First-principles data

Compound & Space group & Case & Functional & Remark & Phonon thermal conductivity at 200 K [W m-1 K-1] & Phonon thermal conductivity at 400 K [W m-1 K-1] & Phonon thermal conductivity at 600 K [W m-1 K-1] \\
\hline
4H-SiC & - & substitutional tantalum on the carbon site (Ta$_{\mathrm{C}}$), 4H crystal with 1E20 cm-3 defects of charge +1, Ta sitting off the k-type C lattice site, carrier-phonon scattering omitted, orientation-averaged & r2SCAN + T-matrix and Boltzmann transport & this method missed its lab check on dopants that give free carriers; the defect's scattering is probably a little low & 141 & 82.5 & 63.0 \\
α-Al$_{2}$O$_{3}$ & - & nickel at an interstitial site (Ni$_{\mathrm{i}}$), 1 × 10^20 defects per cm^3, each with charge +2 and 2 unpaired electrons, no scattering by free carriers, mean over crystal directions & HSE06 (partly with r2SCAN force constants) + T-matrix and Boltzmann transport & the same calculation in r2SCAN missed its lab check on dopants that give free carriers; the defect's scattering is probably a little low; leaves out scattering by the defect's spin or reorientation & 49.1 & 21.4 & 14.5 \\
wurtzite AlN & - & substitutional antimony on the aluminum site (Sb$_{\mathrm{Al}}$), defects of charge +2 at 1×10²⁰ cm⁻³, no scattering by free electrons or holes, mean over crystal directions & r2SCAN + T-matrix and Boltzmann transport & this method missed its lab check on dopants that give free carriers; the defect's scattering is probably a little low & 173 & 103 & 74.8 \\
rutile SnO$_{2}$ & #136 & substitutional zinc on the tin site (Zn$_{\mathrm{Sn}}$), defects of charge -2 at 1×10²⁰ cm⁻³, no scattering by free electrons or holes, mean over crystal directions & HSE06 (partly with r2SCAN force constants) + T-matrix and Boltzmann transport & the same calculation in r2SCAN missed its lab check on dopants that give free carriers; the defect's scattering is probably a little low; the change in the bonds probably reaches beyond the atoms calculated & 61.7 & 29.4 & 19.3 \\
zinc blende BP & - & substitutional tantalum on the boron site (Ta$_{\mathrm{B}}$), q = +2, Ta relaxed off-site, no electron–phonon scattering, defect density 1e20 cm⁻³ & r2SCAN + T-matrix and Boltzmann transport & this method missed its lab check on dopants that give free carriers & 133 & 81.1 & 63.5 \\
zinc blende AlP & #216 & Al vacancy, N$_{defect}$ = 1e20 cm^-3, charge state -3, free-carrier scattering omitted & PBEsol (partly with r2SCAN force constants) + T-matrix and Boltzmann transport & the same calculation in r2SCAN missed its lab check on dopants that give free carriers; the defect's scattering is probably a little low; the change in the bonds probably reaches beyond the atoms calculated; a lower structure may have been missed; this charge state may not be the stable one & 50.0 & 28.2 & 20.3 \\
wurtzite GaN & #186 & substitutional sodium on the gallium site (Na$_{\mathrm{Ga}}$), defects of charge -2 at 1×10²⁰ cm⁻³, no scattering by free electrons or holes, mean over crystal directions & HSE06 (partly with r2SCAN force constants) + T-matrix and Boltzmann transport & the same calculation in r2SCAN missed its lab check on dopants that give free carriers; the defect's scattering is probably a little low & 197 & 105 & 73.6 \\
ZB GaAs & - & substitutional antimony on the gallium site (Sb$_{\mathrm{Ga}}$), N$_{defect}$ = 1e20 cm^-3, charge state +2, free-carrier scattering omitted & PBEsol (partly with r2SCAN force constants) + T-matrix and Boltzmann transport & the same calculation in r2SCAN missed its lab check on dopants that give free carriers; the defect's scattering is probably a little low; the change in the bonds probably reaches beyond the atoms calculated; from a small supercell, whose images affect the defect strongly & 41.9 & 21.2 & 13.9 \\
diamond cubic Si & #227 & aluminum at an interstitial site (Al$_{\mathrm{i}}$), N$_{defect}$ = 1e20 cm^-3, charge state +1, free-carrier scattering omitted & r2SCAN + T-matrix and Boltzmann transport & this method missed its lab check on dopants that give free carriers & 170 & 79.7 & 53.3 \\
zinc blende AlSb & - & substitutional phosphorus on the aluminum site (P$_{\mathrm{Al}}$), neutral, defect concentration 1 × 10²⁰ cm⁻³ & r2SCAN + T-matrix and Boltzmann transport & this method missed its lab check & 24.8 & 16.2 & 12.0 \\
c-BAs & - & substitutional iron on the boron site (Fe$_{\mathrm{B}}$), N$_{defect}$ = 1e20 cm^-3, charge state +1, free-carrier scattering omitted & PBEsol (partly with r2SCAN force constants) + T-matrix and Boltzmann transport & the same calculation in r2SCAN missed its lab check on dopants that give free carriers; from a small supercell, whose images affect the defect strongly & 218 & 135 & 104 \\
wurtzite BeO & - & substitutional nitrogen on the oxygen site (N$_{\mathrm{O}}$), neutral spin-1/2 defects at 1×10²⁰ cm⁻³, direction-averaged & HSE06 (partly with r2SCAN force constants) + T-matrix and Boltzmann transport & the same calculation in r2SCAN missed its lab check; leaves out scattering by the defect's spin or reorientation & 313 & 173 & 117 \\
bixbyite In$_{2}$O$_{3}$ & #206 & substitutional copper on the indium site (Cu$_{\mathrm{In}}$), In site with S$_{6}$ symmetry, neutral charge state, 2 unpaired electrons, defect concentration 1×10²⁰ cm⁻³ & r2SCAN + T-matrix and Boltzmann transport & this method missed its lab check; leaves out scattering by the defect's spin or reorientation & 21.7 & 9.36 & 6.22 \\
β-Si3N4 & P63/m & In on Si's site, charge -1, no free-carrier scattering, 1e20 defects/cm³, averaged over directions & HSE06 (partly with r2SCAN force constants) + T-matrix and Boltzmann transport & the same calculation in r2SCAN missed its lab check on dopants that give free carriers; the defect's scattering is probably a little low; may not be converged in the phonon mesh; this method makes the pure crystal's conductivity far too high & 83.3 & 52.4 & 39.5 \\
zinc blende InP & - & substitutional gallium on the indium site (Ga$_{\mathrm{In}}$), neutral, defect concentration 1 × 10²⁰ cm⁻³ & PBEsol (partly with r2SCAN force constants) + T-matrix and Boltzmann transport & the same calculation in r2SCAN missed its lab check & 49.0 & 24.1 & 14.9 \\
magnesium oxide MgO & #225 & substitutional nickel on the magnesium site (Ni$_{\mathrm{Mg}}$), N$_{defect}$ = 1e20 cm^-3, charge state +2, free-carrier scattering omitted & r2SCAN + T-matrix and Boltzmann transport & this method missed its lab check on dopants that give free carriers; the defect's scattering is probably a little low & 67.2 & 33.1 & 21.6 \\
C & #227 & substitutional magnesium (Mg$_{\mathrm{C}}$), N$_{defect}$ = 1e20 cm^-3, charge state -2, free-carrier scattering omitted & HSE06 (partly with r2SCAN force constants) + T-matrix and Boltzmann transport & the same calculation in r2SCAN missed its lab check on dopants that give free carriers; from a small supercell, whose images affect the defect strongly & 1450 & 569 & 462 \\
alpha-Ga$_{2}$O$_{3}$ & #167 & substitutional carbon on the oxygen site (C$_{\mathrm{O}}$), 1E20 defects/cm3 of charge +4, C shifted off its lattice site (interstitial-like, adjacent vacancy), no phonon scattering by carriers, direction-averaged & PBEsol (partly with r2SCAN force constants) + T-matrix and Boltzmann transport & the same calculation in r2SCAN missed its lab check on dopants that give free carriers; the defect's scattering is probably a little low & 12.5 & 7.32 & 5.40 \\
c-BN & - & zinc at an interstitial site (Zn$_{\mathrm{i}}$), N$_{defect}$ = 1e20 cm^-3, charge state +2, free-carrier scattering omitted & PBEsol (partly with r2SCAN force constants) + T-matrix and Boltzmann transport & the same calculation in r2SCAN missed its lab check on dopants that give free carriers; the defect's scattering is probably a little low; from a small supercell, whose images affect the defect strongly & 405 & 233 & 202 \\
diamond-cubic Ge & #227 & fluorine at an interstitial site (F$_{\mathrm{i}}$), N$_{defect}$ = 1e20 cm^-3, charge state -1, free-carrier scattering omitted & PBEsol (partly with r2SCAN force constants) + T-matrix and Boltzmann transport & the same calculation in r2SCAN missed its lab check on dopants that give free carriers; the host's gap nearly or wholly closes in this functional & 62.2 & 30.7 & 19.9 \\